With transition-state theory on HSE06-D3(BJ)//r2SCAN+rVV10 with a CCSD(T) cluster correction, we obtain for the etch step (*O)3SnF + HF(g) → (*O)2SnF2···*OH (HF adding across the Sn-O back bond; Sn in place of the reacting Si atom) on SiO<sub>2</sub>(101) surface in the α-cristobalite phase with a silanol number of 4.9 OH/nm² (single silanols) (in-plane cell area of 1.63 nm²) (remark: r2SCAN+rVV10 missed its lab check on barriers) a log10(r/s⁻¹) for barrier crossing per vacant site from the gas at 1 Torr and 25 °C of 4.5, a log10(r/s⁻¹) for barrier crossing per vacant site from the gas at 1 Torr and 250 °C of 3.5 and a log10(r/s⁻¹) for barrier crossing per vacant site from the gas at 1 Torr and 600 °C of 3.1.